Within r2SCAN+rVV10, amorphous Hf76Sr24 oxide (remark: a learned potential made the glass) is found to have a density of 8.196 g/cm³, an E-modulus of 117.101 GPa, a mean coordination of the cations of 6.468, an average bond length d_avg of 2.230 Å and a formation energy of -3.659 eV per atom.

amorphous Sb24Se76 was studied in r2SCAN+rVV10 (remark: a learned potential made the glass; its conductivities tend to be high), where its glass-limit thermal conductivity at 300 K from Cahill's formula equals 0.24 W/m·K, its high-temperature amorphous limit of thermal conductivity (Cahill–Pohl) equals 0.25 W/m·K, its longitudinal sound velocity equals 2.10 km s⁻¹ and its transverse speed of sound equals 1.11 km s⁻¹.

Within r2SCAN+rVV10, amorphous Al59Ti29Zr12 oxide (remark: a learned potential made the glass) is found to have an electronic dielectric constant ε_el of 3.87 and a static dielectric constant (electronic + ionic) of 15.7.

Within r2SCAN+rVV10, IZO glass (Zn:In = 69:31) (remark: a learned potential made the glass) is found to have a density of 6.098 g/cm³, an E-modulus of 97.594 GPa, a mean coordination of the cations of 4.562, an average bond length d_avg of 2.049 Å and a formation energy of -1.614 eV per atom.